[r²SCAN+rVV10] Ru(0001) (clean surface), reaction Ru(EtCp)2 → C14H17Ru* + H* (by C-H scission; Ru(EtCp)2 = bis(ethylcyclopentadienyl)ruthenium) at a full inhibitor layer of 1,2,4-triazole (bound by triazole → C2H3N3*; 3.8 per nm²), 1.57 nm² supercell (remark: an unconfirmed saddle; the inhibitors move aside, over an unknown barrier): TS bond length of the reacting C–H pair = 1.59 angstrom, TS bond length of the reacting H–Ru pair = 1.72 angstrom, TS bond length of the reacting C–Ru pair = 2.30 angstrom
[r²SCAN+rVV10] Cu(111) (clean surface), reaction Ru(EtCp)2 → C14H17Ru* + H* (by C-H scission; Ru(EtCp)2 = bis(ethylcyclopentadienyl)ruthenium) at a full inhibitor layer of acetylacetone (enol) (bound by Hacac → C5H7O2* + ½ H2; 2.7 per nm²), 1.48 nm² supercell (remark: an unconfirmed saddle; the inhibitors move aside, over an unknown barrier): TS bond length of the reacting C–H pair = 1.67 angstrom, TS bond length of the reacting H–Cu pair = 1.59 angstrom, TS bond length of the reacting C–Cu pair = 2.02 angstrom
[r²SCAN+rVV10] W(110) (clean surface), reaction Ru(tmm)(CO)3 → C7H5O3Ru* + H* (by C-H scission; Ru(tmm)(CO)3 = tricarbonyl(trimethylenemethane)ruthenium) at a full inhibitor layer of (dimethylamino)trimethylsilane (bound by SiMe3(NMe2) → SiC5H14N* + ½ H2; 2.0 per nm²), 1.48 nm² supercell: TS bond length of the reacting C–H pair = 1.48 angstrom, TS bond length of the reacting H–W pair = 1.86 angstrom, TS bond length of the reacting C–W pair = 2.29 angstrom